compound & system & method & remark & result \\
\hline
the reaction HCOOH* → HCO* + OH* on Rh(211) precovered with 2.8 CH2CHCH2 per nm² & 1.07 nm² cell & harmonic transition-state theory on r2SCAN+rVV10//rev-vdW-DF2 & the same calculation in rev-vdW-DF2 missed its lab check on clean surfaces' barriers; the layer rearranges into a higher form than its reference, and a lower one may exist; any barrier to entering the layer is left out; the slab's lower magnetic state isn't used & log10 of the reactive sticking coefficient at 300 °C, neglecting site blocking by the layer -2.0 \\
non-crystalline Ga-Zn oxide of metal composition Ga:Zn = 2:1 & O atom (bonded to 2 Ga and 1 Zn; 3.32 Å from the defect) at an O vacancy (charge +2; the missing O was bonded to 3 Ga; nearest metals Ga at 2.5 Å, Ga at 3.3 Å, Zn at 3.3 Å, Zn at 3.4 Å and Ga at 3.5 Å) & r²SCAN & such values missed their lab check; a learned potential made the glass; includes a lasting rearrangement of the glass & nuclear quadrupole coupling constant C_Q of ¹⁷O -5.47 MHz; EFG tensor asymmetry 0.82 \\